Simulation summary

DFT-PBEsol gives the band of the rock of SiH2 bonded to Cl and Ge (one mode per cell) at the reacting site after the step SiH2Cl2(g) → SiH2Cl* + Cl* (at two bonded surface atoms (bare Ge and bare Ge)) on Si(110) covered with hydrogen except at the reacting site (1.3 nm² cell) (remark: not checked against measurements; the product may have lower forms; rough, from few k-points) an infrared intensity per cell, sum of the two in-plane polarizations of 0.4 km/mol.
DFT-PBEsol predicts that the band of the Si-N stretch of NH2 bonded to Si (mixed with the motion of the slab's own bonds; rock of NH2 bonded to Si; 2 modes per cell) at the reacting site before the step N-H* + HfCl4 → N-HfCl3* + HCl on NH2-terminated α-cristobalite SiO2(101) (4.9 NH2/nm²) (1.6 nm² cell) (remark: not checked against measurements; one of several forms of this termination) has an integrated IR absorption intensity per cell, polarised along the surface normal of 44 km/mol.
DFT-PBEsol predicts that the band of the bend of NH bonded to two Si (the lower in wavenumber of 2 such; one mode per cell) at the reacting site before the step N-H* + SiMe2(NMe2)2 → N-SiMe(NMe2)2* + CH4 on β-Si3N4(0001) with 6.0 NH2/nm² and 6.0 NH/nm² (1.5 nm² cell) (remark: not checked against measurements; less sure, as it couples to atoms that were held) has an integrated IR absorption intensity per cell, polarised along the surface normal of 15 km/mol.